Compound & Symmetry & Theory & Result \\
\hline
La3Pd2PtSn3 & #189 & r2SCAN & states at the Fermi level per eV per atom of its element (La 5d) 0.32; states at the Fermi level per eV per atom of its element (La 4f) 0.026; states at the Fermi level per eV per atom of its element (Pd 4d) 0.078; states at the Fermi level per eV per atom of its element (Pt 5d) 0.11; states at the Fermi level per eV per atom of its element (Sn 5s) 0.023; states at the Fermi level per eV per atom of its element (Sn 5p) 0.13 \\
La2YMgFe & #123 & r2SCAN & states at the Fermi level per eV per atom of its element (La 5d) 1.03; states at the Fermi level per eV per atom of its element (La 4f) 0.17; states at the Fermi level per eV per atom of its element (Y 4d) 1.28; states at the Fermi level per eV per atom of its element (Fe 3d) 0.76 \\
Y3Au2In9 & Immm & r2SCAN & states at the Fermi level per eV per atom of its element (Y 4d) 0.59; states at the Fermi level per eV per atom of its element (Au 5d) 0.081; states at the Fermi level per eV per atom of its element (In 5s) 0.066; states at the Fermi level per eV per atom of its element (In 5p) 0.16 \\
Ag2NiF5 & #55 & r²SCAN+U & states at the Fermi level per eV per atom of its element (Ag 4d) 0.43; states at the Fermi level per eV per atom of its element (Ni 3d) 0.044; states at the Fermi level per eV per atom of its element (F 2p) 0.082 \\
Fe2CoGa & F-43m & r2SCAN & states at the Fermi level per eV per atom of its element (Fe 3d) 0.71; states at the Fermi level per eV per atom of its element (Co 3d) 0.89; states at the Fermi level per eV per atom of its element (Ga 4s) 0.038; states at the Fermi level per eV per atom of its element (Ga 4p) 0.24 \\
Fe3RuIr4 & #51 & r2SCAN & states at the Fermi level per eV per atom of its element (Fe 3d) 0.58; states at the Fermi level per eV per atom of its element (Ru 4d) 1.04; states at the Fermi level per eV per atom of its element (Ir 5d) 0.56 \\
NbV4W3 & #47 & r2SCAN & states at the Fermi level per eV per atom of its element (Nb 4d) 0.99; states at the Fermi level per eV per atom of its element (V 3d) 1.13; states at the Fermi level per eV per atom of its element (W 5d) 0.66 \\
EuRu2GeAs & I4mm & r2SCAN & states at the Fermi level per eV per atom of its element (Eu 5d) 0.23; states at the Fermi level per eV per atom of its element (Eu 4f) 1.31; states at the Fermi level per eV per atom of its element (Ru 4d) 0.55; states at the Fermi level per eV per atom of its element (Ge 4s) 0.036; states at the Fermi level per eV per atom of its element (Ge 4p) 0.14; states at the Fermi level per eV per atom of its element (As 4s) 0.024 \\